Compound & Case & Theory & Remark & Energy change on moving the solute from a substitutional site in bulk CoSi$_{2}$ to the segregation site [eV] \\
\hline
S in place of Si at the Σ = 5 (310) symmetric tilt grain boundary (tilt axis [001]) in fluorite CoSi$_{2}$ & replacing silicon 3.0 Å from the grain-boundary plane, one solute atom for every 0.89 nm² & r²SCAN & not checked against measurements & -0.27 \\